DFT results

## dangling bond on a Ga atom back-bonded to two As and one O, near the interface between Al2O3 and In0.5Ga0.5As(001) terminated by cations, 0.5 Å into the In0.5Ga0.5As from interface 1, the upper cation-terminated (001) face of In0.5Ga0.5As against Al2O3, total charge 0, reaction: among the atoms of Ga• + HCl, a step that breaks As-In, In-O, O-Al and Cl-H and forms In-O, In-Cl, Ga-H and Al-O
DFT-r2SCAN results
remark: one path at one site in one model; an end point may not be fully relaxed; not checked against measurements
final-state energy relative to the isolated neutral dangling bond and gas-phase HCl: -0.49 eV